| Compound | Space group | Theory | Remark | Result |
|---|---|---|---|---|
| C2/m Ga4GeO8(001) on P-3m1 Ho2O2Se(01-11) | - | r²SCAN+rVV10 with HSE06 band edges | 4f levels left out | valence-band offset (Ga4GeO8 minus Ho2O2Se) -3.29 eV; conduction-band offset (Ga4GeO8 minus Ho2O2Se) -2.01 eV |
| WTe2(001)/AlN(0001)A stack | - | r²SCAN+rVV10 | - | minimum interfacial distance 2.96 Å |
| InSbS3(001)/TiO2(100) (P42/mnm) heterointerface | - | r²SCAN+rVV10 with HSE06 band edges | - | valence-band offset (InSbS3 minus TiO2) 1.52 eV; conduction-band offset (InSbS3 minus TiO2) 0.294 eV |
| P63/mmc WSe2(0001) on Cmcm DyCl3(021) | - | r²SCAN+rVV10 with HSE06 band edges | 4f levels left out | valence-band offset (WSe2 minus DyCl3) 3.39 eV; conduction-band offset (WSe2 minus DyCl3) 0.0219 eV |
| SrAu2O4(110)/BaAl2O4(10-10) stack | - | r²SCAN+rVV10 | - | interface separation energy 2.36 J/m²; minimum interfacial distance 1.82 Å; potential step due to the interface dipole -0.0708 eV |
| 1L-WSi2N4 contacted by Y(0001) | - | r²SCAN+rVV10 with HSE06 band edges | the sheet didn't stay whole; this method failed a lab check: a barrier's change between two contacts, against spectra | barrier height Φ_Bn 1.10 eV; barrier height Φ_Bp 1.60 eV |
| Ir3Si(001)/Bi2Te2S(0001) stack | - | r²SCAN+rVV10 | this method failed a lab check: work of separation | interface separation energy 1.62 J/m² |
| I41/amd BaCu2O2(001) on P-4m2 InGaP2(100) [zincblende (110)], fit 2 | - | r²SCAN+rVV10 | - | interface separation energy 1.07 J/m²; minimum interfacial distance 1.87 Å; potential step due to the interface dipole -1.56 eV |
| titanium tritelluride (TiTe3) | P21/m, monoclinic | r²SCAN+rVV10 | - | atomic volume 27.4 Å³ per atom |
| Pa-3 SrN2O6(100) on Fm-3m RbI(100) | - | r²SCAN+rVV10 | - | interface separation energy 0.285 J/m²; minimum interfacial distance 2.91 Å; potential step due to the interface dipole 1.08 eV |
| BeO(11-20)/Ag2SiO3(001) heterointerface | - | r²SCAN+rVV10 with HSE06 band edges | - | valence-band offset (BeO minus Ag2SiO3) -1.81 eV; conduction-band offset (BeO minus Ag2SiO3) 5.77 eV |
| NaInS2(10-14)/SbI3(01-12) stack | - | r²SCAN+rVV10 | - | interface separation energy 0.309 J/m²; minimum interfacial distance 2.71 Å; potential step due to the interface dipole -0.498 eV |
| monoclinic Al2O3(100)/SrTiO3(110) stack, fit 2 | - | r²SCAN+rVV10 | - | interface separation energy 0.936 J/m²; minimum interfacial distance 1.88 Å; potential step due to the interface dipole 1.17 eV |
| In(110)/Ba3SnO(100) stack | - | r²SCAN+rVV10 | - | interface separation energy 1.34 J/m²; minimum interfacial distance 3.64 Å; contact potential difference Φ(In) − Φ(Ba3SnO) 1.49 eV |
| Ta(110) on Hf-terminated orthorhombic perovskite-type SrHfO3(101) | - | r²SCAN+rVV10 with HSE06 band edges | - | barrier height Φ_Bn 1.91 eV |
| InP0.875Sb0.125/GaAs0.3125Sb0.6875 on GaSb(001) | - | HSE06 + SOC | - | conduction-band offset (GaAs0.3125Sb0.6875 minus InP0.875Sb0.125) 0.143 eV; valence-band offset (InP0.875Sb0.125 minus GaAs0.3125Sb0.6875) -0.539 eV; calculated energy gap of InP0.875Sb0.125 0.696 eV; calculated energy gap of GaAs0.3125Sb0.6875 0.300 eV |
| C2/m Nb2Se(001) on P63mc BeO(10-10) | - | r²SCAN+rVV10 with HSE06 band edges | this method failed a lab check: a barrier's change between two metals on one substrate | barrier height Φ_Bn 4.88 eV; barrier height Φ_Bp 4.71 eV |
| hexagonal Co(0001)/MoSi2(101) stack | - | r²SCAN+rVV10 | - | interface separation energy 4.16 J/m²; minimum interfacial distance 2.18 Å; contact potential difference Φ(Co) − Φ(MoSi2) 0.0948 eV |
| Sc3InN(100)/Ag2SiS3(001) stack | - | r²SCAN+rVV10 | this method failed a lab check: work of separation | interface separation energy 2.32 J/m² |
| I-42d CuInSe2(110) on Fm-3m Li2S(110) | - | r²SCAN+rVV10 with HSE06 band edges | - | valence-band offset (CuInSe2 minus Li2S) 1.71 eV; conduction-band offset (CuInSe2 minus Li2S) -1.87 eV |
| P63/mmc Na3As(10-10) on Pnma ScAlO3(110) | - | r²SCAN+rVV10 with HSE06 band edges | - | valence-band offset (Na3As minus ScAlO3) 3.83 eV; conduction-band offset (Na3As minus ScAlO3) -1.99 eV |
| vertical HfSe2/GeS heterostructure of monolayers | - | r²SCAN+rVV10 | - | adhesion energy 16.5 meV/Å²; separation between the two sheets 3.26 Å; interface dipole barrier 0.0508 eV |
| Fm-3m Al(100) on Pnma LaYO3(100) | - | r²SCAN+rVV10 | - | minimum interfacial distance 1.81 Å; potential step due to the interface dipole 2.47 eV |
| Y on GaSb(001) | - | r²SCAN with HSE06 band edges | this method failed a lab check: a barrier's change between two contacts on one III–V crystal; this method failed a lab check: a barrier's change between two nitrides or other such compounds on Si or Ge | barrier height Φ_Bn -0.000589 eV; barrier height Φ_Bp 0.538 eV |